Zr7Ag32SiSe32 (I-42m) / HSEsol / volume per atom: 25.3 Å3/atom